Simulation summary

Crystal & Symmetry & Functional & Remark & Formation enthalpy [eV/atom] \\
\hline
cubic CaTlBi & F$\bar{4}$3m, No. 216 & PET-MAD-S 1.6 (machine-learned potential) & - & -0.3 \\
monoclinic PtCo$_3$GeSi$_3$ & Pm, No. 6 & GGA-PBE & doubtful: it includes the strain energy of another functional's geometry & -0.5 \\
trigonal MoTiTe$_4$ & P$\bar{3}$m1, No. 164 & SevenNet-l3i5 (machine-learned potential) & doubtful: it includes the strain energy of another functional's geometry & -0.5 \\
hexagonal Laves phase HfFe$_2$ & - & PET-OMat-S (machine-learned potential) & - & -0.3 \\